PBEsol run on Ru (space group P6_3/mmc, hexagonal), adsorbed atomic Cl on the (0001) surface, stepped (01-19), unreconstructed, step type: A (close-packed, square microfacet), step sequence: alternating A/B, avg. terrace width: 10.5 Å, Cl line density: 1 per 8.1 Å of step, Cl site: fcc hollow at the step, bonded neighbors: 1 Ru (step edge) + 2 Ru (terrace) (remark: not checked against measurements; on a coarse k-mesh; may be a saddle) finished: energy above the most favorable binding site at the step = 0.28 eV
PBEsol run on Cu (space group Fm-3m, cubic), adsorbed atomic H on the (111) surface, H at the A-type step, bound to 2 step-edge and 2 step-foot Cu atoms, unreconstructed vicinal (557) surface, terrace width 12.4 Å, one H per 7.6 Å of step length (remark: not checked against measurements; on a coarse k-mesh; may be a saddle) finished: energy above the most favorable binding site at the step = 0.22 eV